V_O near the a-Al2O3/bixbyite-In2O3(001) interface, 0.1 Å into the bixbyite In2O3 from interface 2, at a site bonded to 1 Al + 2 In | HSE06 hybrid DFT (remark: one site in one model; this method missed its lab check) | isotropic hyperfine coupling constant A_iso of the 115In nucleus with the most spin density, charge state +1: 2061.8 MHz
interstitial In near the interface of amorphous SiO2 on amorphous InGaZnO4 (model 2), 0.6 Å into the amorphous SiO2 from interface 1, bonded to 6 O at charge +3, bonded to 6 O at charge +1 | HSE06 hybrid DFT (remark: one site in one model; this method missed its lab check) | isotropic hyperfine coupling constant A_iso of the 115In nucleus with the most spin density, charge state +2: 11340.5 MHz